Computed values

According to ωB97M-V/SMD//B3LYP-D4, F⁻-induced Si–N bond scission in SiF3-N(SiH3)2 (a cluster representing silicon nitride) in water (extra explicit waters: 3, etchant: 1 M, mechanism: associative) (remark: this method missed its lab check; no saddle was found, so a constrained structure stands in for it; in ωB97M-V/SMD it lies below a neighboring minimum, so is no barrier from that side) has a Gibbs free energy of the first transition state (Si-F bond formation) relative to the separated reactants at 25 °C of 32.2 kJ/mol.
According to LC-ωPBE-D3(BJ)/SMD//B3LYP-D4, the Ge-Sn oxidation reaction of GeF3-SnH3 (a molecular model of GeSn) with aqueous peroxyacetic acid (3 extra explicit H2O, [etchant] = 1 M, multistep oxidation pathway) (remark: this method missed its lab check; no saddle was found, so a constrained structure stands in for it) has a Gibbs free energy of the first transition state (Sn-O bond formation) relative to the separated reactants at 25 °C of 42.0 kJ/mol.